Computed values

At the r2SCAN+rVV10 level, the 6-cation-layer free-standing (10-10) slab of hexagonal wurtzite AlN (P63mc) (2×1 cell, with 1 H2O taken up on each face per 31 Å² cell) (remark: not checked against measurements) shows a ratio of mid-film to bulk polar displacement along the bulk polar direction of 100 %, an absolute in-plane polar displacement of the cations with respect to the anions at mid-film of 0.588 Å and a magnitude of the out-of-plane cation–anion polar displacement at the film center of 0.000 Å.